{"compound": "YOI/CdPSe3 bilayer", "method": "r2SCAN+rVV10 with HSE06 band edges", "electron barrier from the lower sheet into the upper [eV]": 1.44}
{"compound": "AlOCl/WTe2 bilayer", "method": "r2SCAN+rVV10 with HSE06 band edges", "electron barrier from the lower sheet into the upper [eV]": 2.14}
{"compound": "ZrSe3 on Cu2WS4", "method": "r2SCAN+rVV10 with HSE06 band edges", "electron barrier from the lower sheet into the upper [eV]": -0.737}
{"compound": "CH/BiOI bilayer", "method": "r2SCAN+rVV10 with HSE06 band edges", "remark": "unreliable, as it has next to no gap", "electron barrier from the lower sheet into the upper [eV]": 3.40}